Calculated properties

Crystal; Symmetry; Theory; Result
C14H12O8Zn2; I41/a; r²SCAN+rVV10; "effective mass of electrons in the (001) plane 4.8 m0; conduction-band effective mass along c 5.2 m0"
Rb3U2NpO9; P-3m1; r2SCAN; "effective mass of electrons in the (001) plane 18 m0; conduction-band effective mass along c 27 m0"
CsCrP2S7; C2; r2SCAN; "electron effective mass along b 2.0 m0; CB effective mass m_e* at 11° from the a* direction 28 m0"
LaTi11O20; P-1; r²SCAN+U; "m_e* at 2° from [110] 11 m0; m_e* at 7° from [1−10] 40 m0"
ErAcPdSe3; P21/m; r²SCAN+rVV10; "electron effective mass at 7° from the a axis 0.28 m0; electron effective mass along b 0.34 m0; electron effective mass at 7° from the normal to the ab plane 2.6 m0"
Na2CdIrCl8; P2/m; r²SCAN+rVV10; m_e* at 6° from [10−1] 25 m0
K3PaPu3Se8; R-3m; r²SCAN+rVV10; effective mass of electrons in the (001) plane 30 m0
FrFe2Te3; Cmcm; r²SCAN+rVV10; "conduction-band effective mass along c 2.0 m0; electron effective mass along b 2.9 m0; electron mass parallel to the a-axis 3.8 m0"